Calculated properties

[PBE0-D3(BJ)//ωB97X-D3(BJ)] pre-reactive complex for the oxidative addition reaction Co(CO)2(NO) + SiH2Cl2 → CoH(SiHCl2)(CO)2(NO) in the gas phase, S = 0 (remark: not checked against measurements; spin-contaminated): ΔH_298 with respect to the isolated reactants = -42.3 kJ/mol
[ωB97M-V//ωB97X-D3(BJ)] the reactant complex of the gas-phase reaction HfCp2Cl2 + SiH(OSiH3)3 → Hf(Si(OSiH3)3)CpCl2 + CpH, singlet; second reactant: a molecular model of a hydride; surface modeled: silica (remark: not checked against measurements): ΔH_298 with respect to the isolated reactants = -29.8 kJ/mol